Computed values

HSE06 gives the complex formed by a carbon-on-arsenic substitution and gallium on the arsenic site (CAs–GaAs) in GaAs an Eb (C_As⁻¹ + Ga_As⁺¹ + h⁺ -> (C_As–Ga_As)⁺¹, isolated defects minus complex) of 0.54 eV, an Eb (C_As⁻¹ + Ga_As⁺¹ -> (C_As–Ga_As)⁰, isolated defects minus complex) of 0.39 eV, an Eb (C_As⁻¹ + Ga_As⁰ -> (C_As–Ga_As)⁻¹, isolated defects minus complex) of 0.26 eV, an Eb (C_As⁻¹ + Ga_As⁻¹ -> (C_As–Ga_As)⁻², isolated defects minus complex) of -0.10 eV and an Eb (C_As⁻¹ + Ga_As⁻² -> (C_As–Ga_As)⁻³, isolated defects minus complex) of -0.47 eV. DD-RSH-CAM predicts that F vacancy in YOF (space group P21/c) (remark: further charges may be stable) has a trap level Et − Ev (+1/0) of 5.76 eV, a trap depth Ec − Et (+1/0) of 2.85 eV, a trap level Et − Ev (0/-1) of 6.80 eV and a trap depth Ec − Et (0/-1) of 1.81 eV. r2SCAN gives a (100) slab of fluorite-type CoSi2 (space group #225) (terminated by half a layer of Co over 2 Si) a work function φ of 4.1 eV. When CoSi2 (Fm-3m) is measured, the work function is 4.4 eV. DD-RSH-CAM predicts that the oxygen vacancy (VO) in Pr2(HPO3)3·H2O (space group #14) (on the 4e position, fractional coordinates 0.34, 0.12, 0.8) (remark: 4f levels left out) has a trap level Et − Ev (+2/0) of 4.56 eV and a trap depth Ec − Et (+2/0) of 5.25 eV. r2SCAN predicts that Ga27As26N (space group #1) has a formation energy from the elements of -0.4 eV/atom. HSE06 gives a (100) slab of beta-PtI2 (space group #14) (terminated by I over Pt, I and I, from the bulk band edges) a conduction band minimum below the vacuum level of 4.1 eV. RPA+ on HSE06's orbitals gives diffusion of gallium-site germanium via gallium vacancies in GaN (2- charge state) (remark: this method missed its lab check) an E_mig (within the (0 0 1) plane) of 2.65 eV. r2SCAN gives the (103) surface of T′-La2PdO4 (space group I4/mmm) (ending in half a plane of O over O and La) a work function φ of 4.7 eV. r²SCAN with HSE06 band edges gives a terbium-on-potassium substitution (TbK) in K2HfH6 (space group #189) a zero-phonon energy for hole capture at a centre of charge +1 of 3.46 eV, a relaxation energy E_rel (hole capture, initial charge +1) of 0.37 eV, a mean phonon energy ħω for hole capture at q = +1 of 89 meV, a classical barrier height Eb for nonradiative h⁺ capture at q = +1 of 6.47 eV, an Eem (radiative h⁺ capture, initial charge +1) of 3.09 eV and an emission bandwidth at 300 K for hole capture by a center of charge +1 of 0.44 eV. r²SCAN with HSE06 band edges gives Sr2ZnPdO5 (space group #36) (remark: only lower bounds) a p-type pinning energy E_pin(p) − E_VBM of 0.72 eV and an n-type pinning energy below the conduction band minimum of 0.07 eV. HSE06 predicts that sulfur on the bismuth site (SBi) in Bi4In2S9 (space group #165) (Wyckoff position 4d (1/3, 2/3, 0.31)) has a trap level Et − Ev (+1/-1) of 0.56 eV and a trap depth Ec − Et (+1/-1) of 0.69 eV. r²SCAN with HSE06 band edges gives a nitrogen-on-phosphorus substitution (NP) in 2-MnP4 (2i Wyckoff site with reduced coordinates (0.4, 0.3, 0.96)) a number of unpaired electrons in the 0 charge state of 0.00, a number of unpaired electrons in the -1 charge state of 1 and a number of unpaired electrons in the -2 charge state of 0.00. r²SCAN+rVV10 with HSE06 band edges gives a lithium-on-strontium substitution (LiSr) in Sr3AlP3 (space group #64) (8f site at (0, 0.17, 0.15)) (remark: further charges may be stable) a FWHM at 300 K of the luminescence from electron capture by a centre of charge 0 of 0.32 eV. r2SCAN gives a (100) slab of elpasolite Rb2NaYF6 (terminated by half a layer of Rb2F2 over NaYF4) a specific surface energy of 0.4 J m-2. r2SCAN gives a random alloy of Cu2ZnSi0.25Ge0.75S4 (space group Pmn21) a mean first-shell distance R for Si–S pairs of 2.15 Å and a mean first-shell distance R for Ge–S pairs of 2.25 Å. r²SCAN+rVV10 predicts that a (11-1) slab of Ba5CrN5 (space group #12) (terminated by N over 2 Ba, from the bulk band edges) has a conduction band minimum below the vacuum level of 2.4 eV. r2SCAN predicts that the (001) surface of Y3Ni4B4C3 (space group I4/mmm) (ending in YC over B, 2 Ni, B, YC and B) has an azimuthally averaged tensile surface stress of 3.9 N/m. r²SCAN+rVV10 with HSE06 band edges gives Ge vacancy in SnGeS3 (space group P21/c) (in the growth that favours it most) (remark: further charges may be stable) a defect formation energy at mid-gap of 0.97 eV. r2SCAN predicts that a (001) slab of Sc3Ag4 (space group #139) (terminated by Sc over Ag, Ag, Sc and Ag) has an azimuthally averaged tensile surface stress of 1.1 N/m. r²SCAN with HSE06 band edges gives Mo on Y's site in YAG (Y3Al5O12) (space group Ia-3d) a FWHM at 300 K of the luminescence from electron capture by a centre of charge +2 of 0.71 eV. r²SCAN with HSE06 band edges gives the silicon vacancy (VSi) in Ag2HgSiS4 (space group #121) a trap level Et − Ev (+2/0) of 0.73 eV, a trap depth Ec − Et (+2/0) of 0.80 eV, a trap level Et − Ev (0/-1) of 1.06 eV, a trap depth Ec − Et (0/-1) of 0.47 eV, a trap level Et − Ev (-1/-2) of 1.15 eV and a trap depth Ec − Et (-1/-2) of 0.38 eV. HSE06 gives hafnium hopping between interstitial positions in CdTe (4+ charge state) (remark: this method missed its lab check) a migration energy for three-dimensional diffusion of 1.87 eV. r²SCAN+rVV10 with HSE06 band edges predicts that Te vacancy in BiIn3Te6 (space group P21/m) (site 2e at 0.21 0.25 0.57, in the growth that favours it most) (remark: further charges may be stable) has a defect formation energy at mid-gap of 0.96 eV. r2SCAN gives a random alloy of W0.733Mo0.267C (space group P-6m2) a volume per atom of 10 Å3/atom. r²SCAN with HSE06 band edges gives a tin-on-bismuth substitution (SnBi) in BiGaIr2S6 (space group #11) (Δμ at the growth limit of lowest defect ΔHf) an energy of formation for net charge 0 with the electron chemical potential at the VBM of 0.77 eV and an energy of formation for net charge -1 with the electron chemical potential at the VBM of 0.91 eV. HSE06 gives a tin-on-indium substitution (SnIn) in AgInTe2 (space group #122) a trap level Et − Ev (+1/0) of 0.87 eV and a trap depth Ec − Et (+1/0) of 0.12 eV. r²SCAN+rVV10 with HSE06 band edges predicts that a nitrogen-on-tellurium substitution (NTe) in defect chalcopyrite ZnAl2Te4 (remark: further charges may be stable) has a FWHM at 300 K of the luminescence from electron capture by a centre of charge 0 of 0.32 eV. r2SCAN predicts that DyFe2SiC (space group Cmcm) has a volume per atom of 14 Å3/atom. r2SCAN predicts that a (102) slab of X1-La2SiO5 (terminated by 2 O over O, from the bulk band edges) has an ionization energy of 6.3 eV. r²SCAN with HSE06 band edges gives a lithium-on-calcium substitution (LiCa) in orthorhombic Ca2Ge (direct coordinates 0.15 0.25 0.58, Wyckoff symbol 4c) a trap level Et − Ev (0/-1) of 0.01 eV and a trap depth Ec − Et (0/-1) of 0.73 eV. PBE0 gives the complex formed by a fluorine-on-oxygen substitution and a tungsten-on-indium substitution (FO–WIn) in InGaZnO4 (space group #10) (ordered alloy) (remark: F_O–W_In(+4) may not be converged) a trap level Et − Ev (+4/+3) of 2.03 eV. r²SCAN with HSE06 band edges gives a chromium-on-copper substitution (CrCu) in Cu3PSe3S (space group #8) (Wyckoff position 4b at (0.02, 0.26, 0.53), most favourable chemical potential limit for the defect) an energy of formation for net charge +2 with the electron chemical potential at the VBM of 1.71 eV, an energy of formation for net charge +1 with the electron chemical potential at the VBM of 1.33 eV, an energy of formation for net charge 0 with the electron chemical potential at the VBM of 1.99 eV, an energy of formation for net charge -1 with the electron chemical potential at the VBM of 3.43 eV and an energy of formation for net charge -2 with the electron chemical potential at the VBM of 5.09 eV.